Simulation summary

Si at the Σ5 (001) twist GB in fcc Al, area per solute atom of 0.80 nm²; RPBE (remark: only its sign in r2SCAN was checked against measurements); solute-induced change in the work of separation per solute atom in the Rice-Wang model, lowest-energy site on either fracture surface (negative = embrittling): -0.11 eV